V substituting for Ta in TaWO4 (P-6m2) (1 in 4) was studied in rVV10, where its density of states within about 0.4 eV of the Fermi energy equals 0.193 states/eV per atom, its spin polarisation of the electronic states near the Fermi level equals -24.27 % and its total spin moment ms of the cell equals 2.387 μB. Within DFT (PBEsol), a neutral N interstitial (N(i)) in anatase iridium oxide (supercell size: 30 atoms) is found to have a density of states within about 0.4 eV of the Fermi energy of 0.486 states/eV per atom. Within r2SCAN meta-GGA, WCoP (Pnma) is found to have a density of states within about 0.4 eV of the Fermi energy of 0.579 states/eV per atom. P substituting for C in Si3C2Ge (Imm2) (10% P) was studied in PBE+D3(BJ), where its density of states within about 0.4 eV of the Fermi energy equals 0.119 states/eV per atom. Hf incorporated on the Zr sublattice (Hf(Zr)) in TaZrSi2 (R-3m) (1/7 substitution) was studied in DFT (PBEsol), where its density of states within about 0.4 eV of the Fermi energy equals 0.504 states/eV per atom. Within AM05, Fe incorporated on the Ni sublattice (Fe(Ni)) in NiRu3 (P-6m2) (+1% biaxial strain in the (0001) plane, 1/9 doping) is found to have a density of states within about 0.4 eV of the Fermi energy of 1.062 states/eV per atom, a spin polarisation of the electronic states near the Fermi level of -4.01 %, a total spin moment ms of the cell of 3.333 μB and a largest atomic spin magnetic moment of 2.574 μB. Sn2STe2Se (P2/m) was studied in PBEsol+D3(BJ), where its density of states within about 0.4 eV of the Fermi energy equals 0.347 states/eV per atom. Sn2Zn6La2Ge (Amm2) was studied in vdW-DF2, where its density of states within about 0.4 eV of the Fermi energy equals 0.346 states/eV per atom and its La2Zn6Ge3–La2Zn6Sn3 mixing energy (P-62m endmembers as reference) equals 5.634 meV atom⁻¹. Sn2PbAu2Mg (R3m) was studied in r2SCAN meta-GGA, where its density of states within about 0.4 eV of the Fermi energy equals 0.394 states/eV per atom. Within PBE+D3(BJ), a neutral Cs interstitial in Cs2HgGeCl6 (Amm2) (30-atom cell) is found to have a density of states within about 0.4 eV of the Fermi energy of 0.054 states/eV per atom. NbCo3 (P4/mmm) (under -2% of biaxial strain in the (001) plane) was studied in r2SCAN meta-GGA, where its density of states within about 0.4 eV of the Fermi energy equals 0.883 states/eV per atom. Within optB88-vdW, PtRu (P4/mmm) is found to have a density of states within about 0.4 eV of the Fermi energy of 1.424 states/eV per atom, an orientationally averaged unscreened plasma frequency of 8.536 eV, a Drude ħω_p (ab-plane component) of 8.282 eV, a Drude plasma energy ħω_p along the c axis of 9.022 eV, a ρ0λ averaged over transport directions of 3.845 10⁻¹⁶ Ω m² and a basal-plane ρλ of 4.094 10⁻¹⁶ Ω m². Within PBEsol+D3(BJ), As substituting for Si in Ge7Si (R3) (1 in 4) is found to have a density of states within about 0.4 eV of the Fermi energy of 0.233 states/eV per atom. A neutral In vacancy defect (Vac(In)) in In4BaSi3 (P4/mmm) (supercell size: 32 atoms) was studied in DFT (PBE), where its density of states within about 0.4 eV of the Fermi energy equals 0.500 states/eV per atom. AgPd3 (Pm-3m) was studied in DFT (PBEsol), where its density of states within about 0.4 eV of the Fermi energy equals 0.959 states/eV per atom, its isotropic shear modulus μ (Hill approximation) equals 56.11 GPa, its VRH Young's modulus equals 152.5 GPa, its Poisson's ratio (Voigt–Reuss–Hill average) equals 0.359, its speed of sound (longitudinal, polycrystalline) equals 4.643 km s⁻¹ and its polycrystalline transverse sound velocity equals 2.178 km s⁻¹. A neutral Ga antisite on the Y site (Ga(Y)) in Ga5CoY (P4/mmm) (supercell size: 28 atoms) was studied in r2SCAN meta-GGA, where its density of states within about 0.4 eV of the Fermi energy equals 0.366 states/eV per atom. Within WC, AlB2-type yttrium diboride is found to have a density of states within about 0.4 eV of the Fermi energy of 0.339 states/eV per atom. Fe substituting for Ti (site 1 of 4) in Hf2Ti4C3N3 (Cm) (12.5% Fe) was studied in DFT (PBEsol), where its density of states within about 0.4 eV of the Fermi energy equals 0.348 states/eV per atom. A neutral Ti vacancy defect (Vac(Ti)) in β-titanium trichloride (supercell size: 24 atoms) was studied in PBE+D3(BJ) (remark: doubtful: the average over energy may be far from the value at the Fermi level itself, and can even change the other way), where its density of states within about 0.4 eV of the Fermi energy equals 0.107 states/eV per atom. Cu incorporated on the Ni sublattice (Cu(Ni)) in NiMoSi (F-43m) (1/8 substitution) was studied in DFT (PBE), where its density of states within about 0.4 eV of the Fermi energy equals 1.004 states/eV per atom, its spin polarisation of the electronic states near the Fermi level equals 13.11 %, its total spin moment ms of the cell equals 11.99 μB and its largest atomic spin magnetic moment equals 1.168 μB. Ni2Ti2GeSi (P21/m) was studied in r2SCAN+rVV10, where its density of states within about 0.4 eV of the Fermi energy equals 0.489 states/eV per atom. A neutral H interstitial (H(i)) in PbLi3 (Fm-3m) (supercell size: 32 atoms) was studied in LAK, where its density of states within about 0.4 eV of the Fermi energy equals 0.281 states/eV per atom. Within DFT (PBEsol), In incorporated on the Pb sublattice (In(Pb)) in Cu3Au-type Pb3Na (16.7% In doping) is found to have a density of states within about 0.4 eV of the Fermi energy of 0.443 states/eV per atom. Mo3WC4 (Pmm2) was studied in PW91, where its density of states within about 0.4 eV of the Fermi energy equals 0.214 states/eV per atom.